With r2SCAN, we obtain for Sc5CBi2Sb [P4/mmm] a C11 of 155 GPa, a C12 of 31.2 GPa, a C13 of 33.2 GPa, a C33 of 178 GPa, a C44 of 25.3 GPa and a C66 of 54.6 GPa.
Calculations on MgNbZn6 [P4/mmm] with r2SCAN yield a C11 of 143 GPa, a C12 of 55.5 GPa, a C13 of 90.8 GPa, a C33 of 107 GPa, a C44 of 60.6 GPa and a C66 of 70.6 GPa.
With r2SCAN+rVV10, we obtain for Pb2Cu3O2(NO3)2(SeO3)2 [Cmc21] a C11 of 76.3 GPa, a C12 of 50.4 GPa, a C13 of 26.6 GPa, a C22 of 99.5 GPa, a C23 of 31.1 GPa and a C33 of 57.0 GPa.
With r2SCAN, we obtain for Sc4HfZr3 [Pmn21] a C11 of 137 GPa, a C12 of 44.7 GPa, a C13 of 45.5 GPa, a C22 of 119 GPa, a C23 of 51.4 GPa and a C33 of 136 GPa.
Calculations on Mg4IrPd3 [P4/mmm] with r2SCAN yield a C11 of 145 GPa, a C12 of 115 GPa, a C13 of 85.9 GPa, a C33 of 182 GPa, a C44 of 67.2 GPa and a C66 of 77.2 GPa.
Calculations on KIrCl6 [F-43m] with r2SCAN+rVV10 yield a C11 of 20.6 GPa, a C12 of 15.3 GPa and a C44 of 9.1 GPa.
With r2SCAN, we obtain for Y5Sn3Se [P63/mcm] a C11 of 157 GPa, a C12 of 39.6 GPa, a C13 of 35.6 GPa, a C33 of 107 GPa and a C44 of 44.3 GPa.
With r2SCAN+rVV10, we obtain for C18H16MnN5O4 [P-1] a C11 of 23.5 GPa, a C12 of 14.9 GPa, a C13 of 11.0 GPa, a C22 of 27.4 GPa, a C23 of 5.3 GPa and a C33 of 35.7 GPa.